ZnMoN2 [P63/mmc] / PET-MAD-S 1.6 (machine-learned potential) / bulk modulus K: 279 GPa
AgAuCu2Sn8 [I4/mmm] / SevenNet-l3i5 (machine-learned potential) / bulk modulus K: 59 GPa
Cu4Ga2Zr3 [P-62m] / PBEsol / bulk modulus K: 140 GPa
HfCu3 [Pm-3m] / rVV10 / bulk modulus K: 126 GPa
Cd4MgS3Te2 [I-4m2] / PET-OMat-S (machine-learned potential) / bulk modulus K: 44 GPa
TiMnNiAl [F-43m] / PBEsol / bulk modulus K: 188 GPa
Pd5AgS [P4/mmm] / PET-OMat-S (machine-learned potential) / bulk modulus K: 138 GPa
LuInSi2O7 [C2] / PBEsol / bulk modulus K: 154 GPa